The ligand transfer O* + Hacnac → O-H* + acnac* (acnac = 4-iminopent-2-en-2-olate), which hands acnac to a top Si atom (originally bonded to 4 O) on a-SiO$_2$ carrying 1.4 free OH nm⁻² (cell area 1.45 nm²) was studied in rev-vdW-DF2//r2SCAN+rVV10 (remark: not checked against measurements; another Si also takes a fifth neighbour, which the equation doesn't show; one patch of a glass that a learned potential made; the site is in a strained three-membered ring; the surface is metastable, as it has a lower form), where its adsorption energy before reaction (negative if bound) equals -2.11 eV and its reaction energy (from the separated reactants to the product) equals -0.89 eV.